First-principles data

Formula & Symmetry & Case & Theory & Remark & Result \\
\hline
(0001)-oriented Mg3Pd4Al2 surface & P-3m1 & 8.4 Å film & HSE06 & - & density of states within about 0.2 eV of the Fermi energy 0.287 states/eV per atom \\
Ti6Co2NiPd3 & Cmmm & - & EAM (force field) & - & incompressibility 131 GPa \\
Rh8Pt & I4/mmm & (100) surface, 8.1 Å film & HSE12s & doubtful: it includes the strain energy of another functional's geometry & surface energy 2.44 J m⁻² \\
Ta2MoSi2 & P4/mbm & substitutional Ge on the Si site (Ge_Si), 1 in 12 & HSE06 & - & density of states within about 0.4 eV of the Fermi energy 0.442 states/eV per atom \\
(11-20)-oriented Ti4C2AsP surface & P-6m2 & 4.7 Å film & r2SCAN & - & surface energy 2.28 J m⁻² \\
(110)-oriented Y4Au5In surface & P4/mmm & 7.5 Å film & HSE06 & doubtful: it includes the strain energy of another functional's geometry & surface energy 0.94 J m⁻² \\
(100)-oriented ZrWCoSi2 surface & I-4m2 & 5.6 Å film & BEEF-vdW & - & work function 4.70 eV \\
TbCoC & P4_2/mmc & - & HSE12s & - & density of states within about 0.4 eV of the Fermi energy 0.250 states/eV per atom; electron spin polarization in an energy window around E_F -24.00 %; maximum spin magnetic moment on a single atom 5.977 μ_B \\
Sc2Se3 & P-3m1 & sheet, 3 layers & SCAN+rVV10 & - & cleavage energy 0.22 J m⁻² \\
PaCl4 & I4_1/amd & - & PBEsol+SOC & doubtful & calculated VBM–CBM gap 0.00 eV \\
ordered Na0.5Li0.5YF4 & Cmcm & neutral F vacancy defect (v_F) (next to 2 Y), 24-atom cell & r2SCAN+D3(BJ) & - & net spin magnetic moment per cell 1 μ_B; maximum spin magnetic moment on a single atom 0.074 μ_B \\
Hf2Ni12P7 & P-6 & Ta substituting for Hf (15-fold site), 1 in 4 & r2SCAN+SOC & - & substitution energy 1.59 eV \\
L12 NbRu3 & - & - & TASK & - & density of states within about 0.4 eV of the Fermi energy 1.003 states/eV per atom \\
AgInGa2 & P4/mmm & substitutional Li on the Ag site (Li_Ag), 1 in 8 & HSE06 & doubtful & substitution energy -0.55 eV \\
(100)-oriented FeB surface & Cmcm & 8.5 Å film & LDA & doubtful: it includes the strain energy of another functional's geometry & surface energy 4.05 J m⁻² \\
(010)-oriented ordered Cd0.8Hg0.2S0.6Se0.4 surface & R3m & 6.3 Å film & HLE16 & - & calculated VBM–CBM gap 2.35 eV \\